{"formula": "orthorhombic Ga5Rh6Mn", "sg": "Cmmm", "xc": "r2SCAN", "site moments (Mn) [μB]": 3.97}